Computed values

Y2Ni4AlSi3 (yttrium nickel aluminum silicide) (P-4m2, no. 115), Al_Si⁰ defect (4-fold site), 30 atoms per supercell, pure elements as reference by MACE-MPA-0 (machine-learned potential) -> E_f 0.50 eV
As2BiPt2Sb (P21, no. 4) by DFT-HSE06 -> calculated VBM–CBM gap 0.00 eV
Pd-Ag-Sn compound PdAgSn4 (P4/mmm, no. 123) by DFT-PBEsol (remark: without LO-TO splitting) -> ω_max(Γ) 154 cm^-1
Pd3Se2Te8Ti2 (P3m1, no. 156), Nb_Ti defect (next to 3 Se and 3 Te), site fraction 1/6 by HSE06+D3(BJ) -> substitution energy 1.49 eV
Ga2S2Te (Cc, no. 9) by DFT-PBEsol -> shear sound speed (polycrystalline) 2.020 km/s, Debye temperature from elastic wave velocities 227.5 K
Br2Se2Zr (P-1, no. 2) by DFT-r2SCAN -> calculated smallest direct gap 1.603 eV
Ti-Nb-Ru compound Ti2Nb3Ru5, thin (100)-oriented layer, approximately 13 Å thick, {211} in cubic notation by DFT-r2SCAN -> work function φ 4.11 eV
AgAlSe4Si (I-4, no. 82), Zn_Ag defect, site fraction 1/5 by DFT-r2SCAN -> substitution energy 0.97 eV